thermal ALD cycle Ir(CH2CHCH2)(CO)3 / purge / H2 / purge for Ir on Ir(100), doses: 10 Pa for 2 s then 100 Pa for 10 s, with 5 s purges / a mean-field microkinetic model on r²SCAN+rVV10//rev-vdW-DF2 (worse than guessing on published processes) (remark: this model missed its lab check; the precursor already loosens a ligand as it lands; the model has no sink for the precursor's carbon, so any that stays limits growth) / minimum temperature of the ALD window, scanned from 50 to 400 °C 75 °C